Calculated properties

Formula & Space group & Method & Result \\
\hline
FeCo$_5$ & C2/m, no. 12 & r2SCAN meta-GGA & bare plasma frequency ω$_{pl}$ 6.99 eV; RMS Fermi velocity 5.46 ×10⁵ m/s; bulk resistivity × electron mean free path 7.18 ×10⁻¹⁶ Ω m²; lowest free-carrier plasma energy 6.77 eV; maximum Drude plasma frequency 7.13 eV; best-axis ρλ 6.72 ×10⁻¹⁶ Ω m² \\
HgGeI2 & R3m & r2SCAN+rVV10 shifted to the HSE06 gap & static index of refraction (electronic only) 2.80; ion-clamped dielectric constant 7.85; RI at 589 nm 3.19; double refraction at long wavelengths 0.026; double refraction for 589 nm light 0.016; threshold energy for direct absorption of 1 per micrometer 2.54 eV \\
Y$_6$BiP$_3$Se$_2$ & C2/m, no. 12 & r2SCAN meta-GGA & bulk modulus B$_0$ 81 GPa \\
La$_3$Y$_2$ScTe$_6$ & C2/m, no. 12 & r2SCAN+rVV10 & formation energy -1.6 eV atom⁻¹ \\
Ca$_3$Ni$_4$Al$_4$ & I$\bar{4}$3m, no. 217 & r2SCAN meta-GGA & unscreened free-carrier plasma energy ħω_p 2.85 eV; lowest plasmon energy 12.89 eV; plasmonic figure of merit −ε′/ε″ at 633 nm 0.29; percentage of solar radiation absorbed by an opaque slab 40 %; visible transmittance T$_{vis}$ at a film thickness of 10 nm 38 %; absorptive part ε$_2$ of the interband dielectric function averaged from 800 to 2500 nm 48 \\
Y$_4$Pd$_2$Ga$_5$ & P2/m, no. 10 & r2SCAN meta-GGA & ρλ figure of merit along the worst transport axis 25.5 ×10⁻¹⁶ Ω m² \\
CrRuSb$_6$ & C2/m, no. 12 & r2SCAN+rVV10 & electronic DOS at the Fermi energy 0.53 per eV per atom \\
C$_{16}$H$_6$F$_4$N$_4$ & P2$_1$/c, no. 14 & r2SCAN+rVV10 & electron effective mass along c 3.9 m_e; electron effective mass along b 7.5 m_e \\